DFT results

Si–O bond cleavage in SiF<sub>3</sub>-OPO(OH)<sub>2</sub> (a cluster model of phosphosilicate glass) by HF in aqueous solution, 3 further explicit waters, etchant at 1 mol/L, associative path
functional: LC-ωPBE-D3(BJ)/SMD//B3LYP-D4
remark: this method missed its lab check
ΔG(INT3, adduct) vs. separated reactants at 25 °C: -25.1 kJ/mol
Gibbs free energy of TS4 (Si–O cleavage and H transfer) relative to the separated reactants at 25 °C: -26.4 kJ/mol
Gibbs free energy change from the separated reactants to the product complex at 25 °C: -31.8 kJ/mol

breaking of the Si-N bond of the SiN_x model cluster Si(NH<sub>2</sub>)<sub>3</sub>-NHSiH<sub>3</sub> by the H<sub>3</sub>PO<sub>4</sub>/H<sub>3</sub>O⁺ pair in water, 3 further explicit waters, etchant at 1 mol/L, its parts already together, associative path
functional: PBE0-D3(BJ)/SMD//B3LYP-D4
remark: this method missed its lab check
ΔG(INT3, adduct) vs. separated reactants at 25 °C: -127.3 kJ/mol
ΔG‡ of TS4 measured from the separated reactants at 25 °C (step with 2 H transfers): -129.1 kJ/mol
free energy of the adduct INT4 relative to the isolated reactants at 25 °C: -141.9 kJ/mol
G<sub>rel</sub> (TS5, H transfer, 25 °C, zero at separated reactants): -139.8 kJ/mol
G(fifth intermediate, adduct) − G(separated reactants) at 25 °C: -155.9 kJ/mol
TS6 Gibbs energy vs. free reactants (Si-N bond rupture, 25 °C): -112.2 kJ/mol

HF-mediated Si–N bond cleavage in the SiF<sub>3</sub>-NHSiH<sub>3</sub> cluster model of SiN_x in water, 3 further explicit waters, etchant at 1 mol/L, associative path
functional: ωB97M-V/C-PCM//B3LYP-D4
remark: this method missed its lab check
ΔG(INT3, adduct) vs. separated reactants at 25 °C: -43.5 kJ/mol
Gibbs free energy of TS4 (Si–N cleavage and H transfer) relative to the separated reactants at 25 °C: 11.2 kJ/mol
Gibbs free energy change from the separated reactants to the product complex at 25 °C: -62.0 kJ/mol

hydrolytic Si–O cleavage facilitated by aqueous ethylenediamine in a SiF<sub>3</sub>-OSi(OH)<sub>3</sub> cluster representing SiO<sub>2</sub>, 3 further explicit waters, etchant at 1 mol/L, associative path
functional: r2SCAN-D4/SMD//B3LYP-D4
remark: this method missed its lab check
ΔG(INT3, adduct) vs. separated reactants at 25 °C: -60.4 kJ/mol
Gibbs free energy of TS4 (Si–O cleavage and H transfer) relative to the separated reactants at 25 °C: -28.5 kJ/mol
Gibbs free energy change from the separated reactants to the product complex at 25 °C: -61.3 kJ/mol

the aqueous cleavage of the Si-O bond of Si(OSiH3)2F-OSiH3 (a cluster model of SiO2) by F⁻, 3 further explicit waters, etchant at 1 mol/L, associative path
functional: DLPNO-CCSD(T)/CBS//B3LYP-D4 plus ωB97M-V/SMD solvation
remark: this method missed its lab check
ΔG(INT3, adduct) vs. separated reactants at 25 °C: 70.3 kJ/mol
ΔG<sub>TS4</sub> relative to the sum of the isolated reactants (Si-O scission, T = 25 °C): 72.2 kJ/mol
Gibbs free energy change from the separated reactants to the product complex at 25 °C: 24.0 kJ/mol

aqueous-phase water attack that breaks the Si-O bond of the Si oxynitride model cluster SiF<sub>3</sub>-OSi(NH<sub>2</sub>)<sub>3</sub>, 3 further explicit waters, in pure water, associative path
functional: LC-ωPBE-D3(BJ)/SMD//B3LYP-D4
remark: this method missed its lab check
ΔG(INT3, adduct) vs. separated reactants at 25 °C: 18.9 kJ/mol
ΔG<sub>TS4</sub> relative to the sum of the isolated reactants (Si-O scission, T = 25 °C): 25.7 kJ/mol
Gibbs free energy change from the separated reactants to the product complex at 25 °C: -30.8 kJ/mol

the aqueous cleavage of the Ge-N bond of Ge(OH)3-NH2 (a cluster model of the oxidised surface of a nitride of Ge) by F⁻, 3 further explicit waters, etchant at 1 mol/L, associative path
functional: ωB97M-V/C-PCM//B3LYP-D4
remark: this method missed its lab check
ΔG(INT3, adduct) vs. separated reactants at 25 °C: 22.2 kJ/mol
ΔG<sub>TS4</sub> relative to the sum of the isolated reactants (Ge-N scission, T = 25 °C): 31.3 kJ/mol
Gibbs free energy change from the separated reactants to the product complex at 25 °C: -21.8 kJ/mol

the aqueous cleavage of the Hf-O bond of Hf(OH)3-OSi(OH)3 (a cluster model of a silicate of Hf) by HF2⁻, 3 further explicit waters, etchant at 1 mol/L, a path on which the metal first binds the new group
functional: ωB97M-V/C-PCM//B3LYP-D4
remark: this method missed its lab check; includes the metal's uptake of water; the metal may hold too few waters; forms with a further bridge, which can be much lower, were left out
IM3 free energy (ΔG) measured from the separate reactants at 25 °C with a new group other than water attached to the metal before bond cleavage: -122.0 kJ/mol
Gibbs free energy change from the separated reactants to the product complex at 25 °C: -128.6 kJ/mol

cleavage of the Si–O bond by NH<sub>3</sub> in water for the Si(OSiH<sub>3</sub>)<sub>3</sub>-OH cluster model of SiO<sub>2</sub>, 3 further explicit waters, etchant at 1 mol/L, associative path
functional: ωB97M-V/C-PCM//B3LYP-D4
remark: this method missed its lab check
ΔG(INT3, adduct) vs. separated reactants at 25 °C: 79.5 kJ/mol
ΔG<sub>TS4</sub> relative to the sum of the isolated reactants (Si-O scission, T = 25 °C): 87.0 kJ/mol

hydrolytic Si–N scission mediated by aqueous H<sub>3</sub>PO<sub>4</sub> in a Si(NH<sub>2</sub>)(OH)<sub>2</sub>-NHSiH<sub>3</sub> cluster representing silicon nitride, 3 further explicit waters, etchant at 1 mol/L, associative path
functional: ωB97M-V/C-PCM//B3LYP-D4
remark: this method missed its lab check
ΔG(INT3, adduct) vs. separated reactants at 25 °C: -12.7 kJ/mol
ΔG<sub>TS4</sub> relative to the sum of the isolated reactants (Si-N scission, T = 25 °C): 1.4 kJ/mol
Gibbs free energy change from the separated reactants to the product complex at 25 °C: -47.9 kJ/mol

the aqueous cleavage of the Si-N bond of Si(NH2)3-NHSiH3 (a cluster model of silicon nitride) by H3PO4, 3 further explicit waters, etchant at 1 mol/L, associative path
functional: LC-ωPBE-D3(BJ)/SMD//B3LYP-D4
remark: this method missed its lab check
ΔG(INT3, adduct) vs. separated reactants at 25 °C: -39.9 kJ/mol
ΔG‡ of TS4 measured from the separated reactants at 25 °C (step with 2 H transfers): -29.4 kJ/mol
free energy of the adduct INT4 relative to the isolated reactants at 25 °C: -55.7 kJ/mol
G<sub>rel</sub> of the 5th TS (Si-N bond scission, T = 25 °C, referenced to separated reactants): -29.4 kJ/mol
Gibbs free energy change from the separated reactants to the product complex at 25 °C: -99.8 kJ/mol

the aqueous cleavage of the Si-O bond of Si(NH2)2(OH)-OSiH3 (a cluster model of silicon oxynitride) by HF, 3 further explicit waters, etchant at 1 mol/L, associative path
functional: DLPNO-CCSD(T)/CBS//B3LYP-D4 plus ωB97M-V/SMD solvation
remark: this method missed its lab check
ΔG(INT3, adduct) vs. separated reactants at 25 °C: -43.6 kJ/mol
TS4 Gibbs free energy w.r.t. reactants at infinite separation (Si–F bond making, 25 °C): -9.9 kJ/mol
free energy of the adduct INT4 relative to the isolated reactants at 25 °C: -70.0 kJ/mol
G<sub>rel</sub> of the 5th TS (Si-O bond scission, T = 25 °C, referenced to separated reactants): 8.8 kJ/mol
Gibbs free energy change from the separated reactants to the product complex at 25 °C: -36.3 kJ/mol

reaction in water of the NH<sub>2</sub>O⁻ anion with the silicon nitride model compound Si(OH)<sub>3</sub>-NH<sub>2</sub> to break the Si–N bond, 3 further explicit waters, etchant at 1 mol/L, associative path
functional: LC-ωPBE-D3(BJ)/SMD//B3LYP-D4
remark: this method missed its lab check
ΔG(INT3, adduct) vs. separated reactants at 25 °C: -13.0 kJ/mol
ΔG<sub>TS4</sub> relative to the sum of the isolated reactants (Si-N scission, T = 25 °C): -5.9 kJ/mol
Gibbs free energy change from the separated reactants to the product complex at 25 °C: -43.2 kJ/mol

Si–N bond cleavage by aqueous OH⁻ in the silicon nitride cluster model SiF₃-NHSi(OH)₃, 3 additional explicit water molecules, 1 M etchant, associative mechanism
functional: PBE0-D3(BJ)/SMD//B3LYP-D4
remark: this method missed its lab check
ΔG(INT3, adduct) vs. separated reactants at 25 °C: -74.5 kJ/mol
ΔG<sub>TS4</sub> relative to the sum of the isolated reactants (Si-N scission, T = 25 °C): -61.2 kJ/mol
Gibbs free energy change from the separated reactants to the product complex at 25 °C: -104.3 kJ/mol

oxidation of the Ga–P bond in Ga(OH)<sub>2</sub>(H<sub>2</sub>O)-PH<sub>2</sub> (a cluster model of GaP) by aqueous H<sub>2</sub>O<sub>2</sub> in the presence of H<sub>3</sub>O⁺, 3 further explicit waters, etchant at 1 mol/L, its parts already together, multistep oxidation
functional: r2SCAN-D4/SMD//B3LYP-D4
remark: this method missed its lab check; includes the metal's uptake of water; the metal may hold too few waters
Gibbs energy of the third intermediate relative to the separated reactants (with the bond whole and a new group other than water on the metal after the oxidant has split, 25 °C): -369.0 kJ/mol
ΔG‡ of TS4 measured from the separated reactants at 25 °C (step with 2 H transfers): -355.7 kJ/mol
Gibbs energy of the fourth intermediate relative to the separated reactants (with the bond whole and a new group other than water on the metal after the oxidant has split, 25 °C): -358.2 kJ/mol
G<sub>rel</sub> of the 5th TS (Ga-P bond scission, T = 25 °C, referenced to separated reactants): -346.3 kJ/mol
Gibbs free energy change from the separated reactants to the product complex at 25 °C: -387.4 kJ/mol

the aqueous cleavage of the Si-N bond of SiF3-N(SiH3)2 (a cluster model of silicon nitride) by H2PO4⁻, 3 further explicit waters, etchant at 1 mol/L, associative path
functional: r2SCAN-D4/SMD//B3LYP-D4
remark: this method missed its lab check
ΔG(INT3, adduct) vs. separated reactants at 25 °C: -3.8 kJ/mol
Gibbs free energy change at 25 °C from the separated reactants to transition state 4 (H-transfer step): 0.0 kJ/mol
free energy of the adduct INT4 relative to the isolated reactants at 25 °C: -20.5 kJ/mol
G(fifth intermediate, adduct) − G(separated reactants) at 25 °C: -24.0 kJ/mol
TS6 Gibbs energy vs. free reactants (Si-N bond rupture, 25 °C): -18.7 kJ/mol
Gibbs free energy change from the separated reactants to the product complex at 25 °C: -42.3 kJ/mol

H<sub>3</sub>PO<sub>4</sub>-mediated Si–N bond cleavage in the Si(NH<sub>2</sub>)<sub>2</sub>F-NHSiH<sub>3</sub> cluster model of SiN_x in water, 1 further explicit water, etchant at 1 mol/L, associative path
functional: ωB97M-V/C-PCM//B3LYP-D4
remark: this method missed its lab check
ΔG(INT3, adduct) vs. separated reactants at 25 °C: -52.8 kJ/mol
free energy of the adduct INT4 relative to the isolated reactants at 25 °C: -71.2 kJ/mol
G(fifth intermediate, adduct) − G(separated reactants) at 25 °C: -78.0 kJ/mol
TS6 Gibbs energy vs. free reactants (Si-N bond rupture, 25 °C): -56.8 kJ/mol
Gibbs free energy change from the separated reactants to the product complex at 25 °C: -79.5 kJ/mol

the aqueous cleavage of the Si-N bond of Si(OH)3-NH2 (a cluster model of silicon nitride) by F⁻, 3 further explicit waters, etchant at 1 mol/L, associative path
functional: LC-ωPBE-D3(BJ)/SMD//B3LYP-D4
remark: this method missed its lab check
ΔG(INT3, adduct) vs. separated reactants at 25 °C: 12.5 kJ/mol
ΔG<sub>TS4</sub> relative to the sum of the isolated reactants (Si-N scission, T = 25 °C): 24.2 kJ/mol
Gibbs free energy change from the separated reactants to the product complex at 25 °C: -11.5 kJ/mol

aqueous-phase F⁻ attack that cleaves the Si–N bond of the SiN_x model cluster Si(OH)F<sub>2</sub>-NHSiH<sub>3</sub>, 3 further explicit waters, etchant at 1 mol/L, associative path
functional: r2SCAN-D4/SMD//B3LYP-D4
remark: this method missed its lab check
ΔG(INT3, adduct) vs. separated reactants at 25 °C: -13.6 kJ/mol
ΔG<sub>TS4</sub> relative to the sum of the isolated reactants (Si-N scission, T = 25 °C): -2.1 kJ/mol
Gibbs free energy change from the separated reactants to the product complex at 25 °C: -38.3 kJ/mol

Si–N bond cleavage in the silicon nitride cluster model Si(NHSiH<sub>3</sub>)<sub>2</sub>(OH)-NHSiH<sub>3</sub> by HF with H<sub>3</sub>PO<sub>4</sub> in aqueous solution, 3 further explicit waters, etchant at 1 mol/L, its parts already together, associative path
functional: r2SCAN-D4/SMD//B3LYP-D4
remark: this method missed its lab check
ΔG(INT3, adduct) vs. separated reactants at 25 °C: -36.4 kJ/mol
free energy of the adduct INT4 relative to the isolated reactants at 25 °C: -18.6 kJ/mol
ΔG<sub>TS4</sub> relative to the sum of the isolated reactants (Si-O scission, T = 25 °C): 26.7 kJ/mol
G(fifth intermediate, adduct) − G(separated reactants) at 25 °C: -11.4 kJ/mol
Gibbs free energy of intermediate 6 (adduct) relative to the separated reactants at 25 °C: -14.0 kJ/mol
G<sub>rel</sub> of the 5th TS (Si-N bond scission, T = 25 °C, referenced to separated reactants): 0.4 kJ/mol

Si-Si scission by HF<sub>2</sub>⁻(aq) (Si model cluster: SiH<sub>2</sub>(OH)-Si(OH)<sub>3</sub>), 3 further explicit waters, etchant at 1 mol/L, associative path
functional: ωB97M-V/SMD//B3LYP-D4
remark: this method missed its lab check
Gibbs energy at 25 °C of the third reaction intermediate (bond broken, new group bonded to the center) minus that of the separated reactants: 51.7 kJ/mol
Gibbs energy of the fourth intermediate relative to the separated reactants (with the bond broken and a new group on the center, 25 °C): 45.4 kJ/mol
free energy of TS5 (2 H transfers) relative to isolated reactants at 25 °C: 53.1 kJ/mol
Gibbs free energy change from the separated reactants to the product complex at 25 °C: -147.7 kJ/mol

the aqueous cleavage of the Si-N bond of Si(OSiH3)(NH2)2-NHSiH3 (a cluster model of silicon oxynitride) by H3PO4, 3 further explicit waters, etchant at 1 mol/L, associative path
functional: r2SCAN-D4/SMD//B3LYP-D4
remark: this method missed its lab check
ΔG(INT3, adduct) vs. separated reactants at 25 °C: -45.2 kJ/mol
Gibbs free energy change at 25 °C from the separated reactants to transition state 4 (H-transfer step): -25.2 kJ/mol
free energy of the adduct INT4 relative to the isolated reactants at 25 °C: -59.8 kJ/mol
G<sub>rel</sub> of the 5th TS (Si-N bond scission, T = 25 °C, referenced to separated reactants): -28.1 kJ/mol
Gibbs free energy change from the separated reactants to the product complex at 25 °C: -42.4 kJ/mol

cleavage of the Si–N bond by H<sub>3</sub>PO<sub>4</sub> in water for the Si(CH<sub>3</sub>)(NH<sub>2</sub>)<sub>2</sub>-NHSiH<sub>3</sub> cluster model of SiCN, 3 further explicit waters, etchant at 1 mol/L, associative path
functional: ωB97M-V/SMD//B3LYP-D4
remark: this method missed its lab check
ΔG(INT3, adduct) vs. separated reactants at 25 °C: -15.2 kJ/mol
ΔG‡ of TS4 measured from the separated reactants at 25 °C (step with 2 H transfers): -5.5 kJ/mol
free energy of the adduct INT4 relative to the isolated reactants at 25 °C: -40.9 kJ/mol
G<sub>rel</sub> of the 5th TS (Si-N bond scission, T = 25 °C, referenced to separated reactants): -24.6 kJ/mol
Gibbs free energy change from the separated reactants to the product complex at 25 °C: -85.5 kJ/mol

wet-etch step in which HF in water breaks the Si-O bond of SiF<sub>3</sub>-OGe(OH)<sub>3</sub> (cluster model of the oxide formed on SiGe), 3 further explicit waters, etchant at 1 mol/L, associative path
functional: LC-ωPBE-D3(BJ)/SMD//B3LYP-D4
remark: this method missed its lab check
ΔG(INT3, adduct) vs. separated reactants at 25 °C: 0.5 kJ/mol
free energy of the adduct INT4 relative to the isolated reactants at 25 °C: 18.4 kJ/mol
G<sub>rel</sub> of the 5th TS (Si-O bond scission, T = 25 °C, referenced to separated reactants): 25.0 kJ/mol
Gibbs free energy change from the separated reactants to the product complex at 25 °C: 4.2 kJ/mol